* hexagonal La$_2$O$_3$, N–F defect pair (N$_{\mathrm{O}}$–F$_{\mathrm{O}}$), defect charge -2, O_6c and O_4c sites, C1 point symmetry: RPBE at r²SCAN's lattice average N–La bond length (2 bonds of the defect N, 70-site supercell, single k-point) 2.288 Å, average F–La bond length (3 bonds of the defect F, 70-site supercell, single k-point) 2.751 Å